Calculated properties

At the r²SCAN+rVV10 level, NaAs4O6Cl [C2/m, no. 12] shows a volume of 16.6 Å³ per atom.